crystal	space group	system	functional	result	measured
ordered In$_{0.5}$Al$_{0.5}$N	P3m1, No. 156	biaxial ε$_{∥}$ = +1.5%, (0001) plane	PW91	theoretical band-gap energy 1.12 eV	In0.5Al0.5N (alloy, wurtzite, P63mc): optical gap = 2.56 eV (film, sputtered on sapphire, degenerate n-type 10^20-10^21 cm-3, Burstein-Moss shifted)
GaAlNAs	Pmm2	on the lattice of GaAlNP	PBE	DOS within ~0.2 eV of E$_{F}$ 0.138 states/eV per atom	-
HgSnSeTe	P4/mmm, No. 123	-	HSE06	theoretical band-gap energy 0.00 eV	-
RuIrPtNi	Pmmm, No. 47	-	PBEsol	formation energy from the elements 0.10 eV atom⁻¹	-
BN	P63/mmc	started as NiAs type	GFN1-xTB (tight binding)	E − E$_{WZ}$ 1956 meV/atom	-
MnCoPd$_{3}$Ni$_{3}$	P$\bar{4}$m2, No. 115	biaxial ε$_{∥}$ = -1%, (001) plane	r2SCAN	net spin moment 1.15 Bohr magnetons per atom	-
SnZrF$_{6}$	-	two-dimensional crystal, isotropic in-plane strain of +1%	PBE	electron affinity 2.08 eV	-
M'-LuTaO4	P2/c	+3% biaxial strain in the (001) plane	HSE06@PBE	theoretical band-gap energy 6.07 eV	-
Cd$_{2}$ZnS$_{3}$	Imm2, No. 44	-	r2SCAN	directional harmonic mean hole mass ⟨1/m$_{h}$*⟩⁻¹ 0.372 mₑ	-
Pd$_{3}$Sn	Pmmn, No. 59	-	LDA	theoretical band-gap energy 0.00 eV	-
SnWO$_{5}$	I4mm, No. 107	-	PBEsol	theoretical band-gap energy 2.23 eV	-
NaReO$_{4}$	I4$_{1}$/amd, No. 141	-	PBE0	theoretical band-gap energy 6.24 eV	-